DFT results

Calculations on cleavage through a sheet of interstitial H in the (111) plane of Rh [Fm-3m] (31.98 H per nm² or 2 per primitive cell of the plane, neutral cell, cut between atomic planes 2.19 Å apart) with r²SCAN (remark: not checked against measurements; the guests' form in the crystal is probably only metastable) yield a change in the work of rigid separation from the pure host value, per hydrogen atom of -0.37 eV, a σ_max of the rigid traction–separation curve of 21.8 GPa and a peak traction change Δσ_max/σ_max,0 relative to the pure crystal of -36.6 %.
Calculations on cleavage through a sheet of interstitial H in the (111) plane of Ir [Fm-3m] (5.21 H per nm² or 1 per 3 primitive cells of the plane, neutral cell, cut between atomic planes 2.22 Å apart) with PBEsol on rescaled r2SCAN geometries (remark: not checked against measurements) yield a change in the work of rigid separation from the pure host value, per hydrogen atom of -1.35 eV, a σ_max of the rigid traction–separation curve (estimated at the r²SCAN peak position) of 36.8 GPa and a relative change in peak traction compared with the pure crystal, estimated at the r2SCAN peak opening of -18.3 %.